First-principles data

r²SCAN+U predicts that a (10-2)-oriented MnFeF5 surface (space group No. 14) has a γ_surf of 0.43 J m⁻².

DFT (PBEsol) predicts that a (111)-oriented Mn2C surface (space group No. 58) has a γ_surf of 2.63 J m⁻².

r²SCAN+rVV10 gives a (301)-oriented Ag3CuTeSe surface (space group No. 199) a γ_surf of 0.54 J m⁻².

DFT (r2SCAN) gives a (101)-oriented V8WGe surface (space group No. 10) a γ_surf of 2.72 J m⁻².

DFT (r2SCAN) predicts that a (110)-oriented ordered Mg0.75Hg0.25O surface (space group No. 31) has a γ_surf of 1.18 J m⁻².

DFT (r2SCAN) predicts that the (011) surface of LiZr2Co4Pd2In3 (space group Immm) has a γ_surf of 1.66 J m⁻².

DFT (r2SCAN) gives the (021) surface of LiBe4BN4 (space group Pmmn) a γ_surf of 0.68 J m⁻².

DFT (r2SCAN) predicts that a (101)-oriented Mn4CoGa surface (space group No. 131) has a γ_surf of 1.82 J m⁻².

r²SCAN+rVV10 predicts that a (104)-oriented Th3IrO4H4 surface (space group No. 123) has a γ_surf of 1.05 J m⁻².

r²SCAN+rVV10 predicts that a (411)-oriented silicon tetrafluoride surface (space group No. 217) has a γ_surf of 0.13 J m⁻².

r²SCAN+rVV10 predicts that a (001)-oriented YMnAsTe surface (space group No. 59) has a γ_surf of 0.46 J m⁻².

r²SCAN+rVV10 gives a (310)-oriented Fe7Ge surface (space group No. 229) a γ_surf of 2.67 J m⁻².